Computed values

crystal  symmetry  system  method  remark  result
reaction 8 Al(CH3CH(CH2)CH3)3(g) + RuCl2(CO)3(g) → RuAl6(s) + 2 AlCl(g) + 12 CH3CH(CH3)CH3(g) + 12 CH3C(CH2)CH3(g) + 3 CO(g)  -  -  optB88-vdW//rev-vdW-DF2  this method missed its lab check, putting depositions too far uphill  electronic energy of reaction 1.75 eV; reaction free energy at 200 °C with each gas at 1 bar -13.34 eV; reaction free energy at 300 °C with each gas at 1 bar -16.29 eV; reaction free energy at 400 °C with each gas at 1 bar -19.19 eV
p(2×2) asymmetric-dimer reconstruction of clean Si(100)  -  surface Si atom (bonded to 3 Si, and to O of the adsorbate; 0.2 Å below the adsorbate-free surface's top heavy atom) beside reacted Si(OEt)4 (split into C6H15O3Si (on Si) and C2H5O (on Si)), 0.85 nm⁻² coverage  r2SCAN ΔSCF on r2SCAN+rVV10 geometries  its lab check passed, but had no case like this; other products may be lower  Si 2p3/2 core-level binding energy (CLBE, from the surface's pre-adsorption vacuum level, aligned to one measured peak) 104.97 eV; Si 2p3/2 core-level shift with respect to the substrate line 0.72 eV; initial-state term of ΔEB(Si 2p3/2) relative to the substrate line 0.47 eV; Si 2p3/2 final-state shift vs. the substrate line 0.25 eV
C segregant at the O-terminated Rh(111)/SiO2(0001) coincidence interface (SiO2 as α-quartz)  -  areal solute density 1/0.81 nm⁻², commensurate 13:4 surface cells, θ = 13.9°, ε(SiO2) = -1.5%, -1.5%  DFT (r2SCAN)  this method missed its lab check; an idealized interface, with no sites tried inside the SiO2; the host has moments that may be an artifact; the fracture surfaces are metastable; the bare oxygen-rich face may have a lower form  Rice-Wang embrittlement energy per solute atom, signed negative for embrittlers and positive for cohesion enhancers, solute ending up on the Rh fracture surface -0.57 eV; change in work of separation per unit area (solute on the Rh fracture surface) -0.11 J m-2
the reaction cyclo[C(CCH)CCCHCH]* → CHCC(C)CHCHC* on Ir(211)  -  -  RPBE//rev-vdW-DF2  -  reaction barrier measured from the adsorbed reactant 0.91 eV
low-density amorphous InGaZnO4 (5.53 g/cm³)  -  O atom (bonded to 1 In and 2 Ga; 3.13 Å from the defect) at an O vacancy (charge 0; the missing O was bonded to 4 In; nearest metals In at 2.0 Å, In at 2.1 Å, In at 2.5 Å, In at 2.5 Å and Ga at 3.5 Å)  DFT (r2SCAN)  such values missed their lab check; a learned potential made the glass  C_Q (e²qQ/h) of ¹⁷O 6.07 MHz; asymmetry ηQ of the quadrupole coupling tensor 0.20
metathesis reaction SiH3N(CH3)2 + AlI3 → SiH2IN(CH3)2 + AlHI2 in the gas phase  -  -  ωB97X-D3(BJ)  -  Si–H interatomic distance for the bond that reacts in the first reactant 1.49 Å; Mayer bond order of the reacting Si-H bond in the first reactant 0.95; net charge on the Si atom in reactant 1 by Hirshfeld partitioning 0.34 e; internuclear distance of the reacting Al–I bond in the second reactant 2.43 Å; second-reactant Mayer bond order for the Al–I bond that undergoes reaction 1.29; Hirshfeld charge of the aluminum atom in the second reactant 0.35 e
H-saturated Si(001)-(2×1) with in-plane strain εxx = εyy = +1.5%  -  neutral Sn atom on Si's site, 2.44 nm² supercell  rev-vdW-DF2//r2SCAN+rVV10  r2SCAN+rVV10 missed its lab check  segregation energy from the ninth atomic layer to the sixth atomic layer (negative if favourable) -0.01 eV
isolated system of one neutral barium atom and one neutral hafnium atom  -  zero of energy at infinitely separated atoms, lowest electronic state obtained  scalar-relativistic Hartree-Fock  not checked against measurements  interaction energy at a separation of 0.4 Å 8523.9 eV; interaction energy at a separation of 0.45 Å 5883.1 eV; interaction energy at a separation of 0.5 Å 4198.4 eV; interaction energy at a separation of 0.6 Å 2296.6 eV; interaction energy at a separation of 0.7 Å 1317.8 eV; interaction energy at a separation of 0.8 Å 787.6 eV
Si0.5Ge0.5(100)-(2×1), one H per dimer atom, with 6.5 H per nm² then replaced by Br  -  removal of one surface atom as GeBr4(g), 1.23 nm² surface cell  r2SCAN+rVV10  not checked against measurements; an upper bound; one random arrangement of the alloy  E_rem, lowest value among the sites found, any ligands sourced from the surface 6.90 eV
Ta2N (ditantalum nitride)  P-3m1  random distribution of Cl on the N sublattice, 36% of N sites, equivalent to 12.1 per 100 total lattice sites  r2SCAN on PBEsol geometries  the lattice partly rebuilt itself on relaxing; a cell changed shape, which a film might not allow; not fully relaxed  electronic density of states at the Fermi energy, N(EF) 0.47 states/(eV atom)
gas-phase dissociative electron attachment e⁻ + Ni(OH)(Me-amd) → Ni(OH) + Me-amd⁻  -  Me-amd: N,N'-dimethylacetamidinato  PBE0-D3(BJ)//ωB97X-D3(BJ)  not checked against measurements  0 K thermochemical threshold energy 2.08 eV
freestanding ZrO2 membrane with (111) faces and 5 cation layers, derived from the centrosymmetric Pbcn polymorph  -  hkl in the 5.0 × 5.6 × 5.2 Å cell setting, 4 H2O/48 Å² adsorbed on each face  r2SCAN+rVV10  the same calculation in HSE06 missed its lab check; the Pbcn crystal isn't quite a minimum; some molecules are loosely bound and turn easily; sensitive to the arrangement of H; the k-mesh can miss a band edge  IP (bulk VBM, average of both sides) 7.19 eV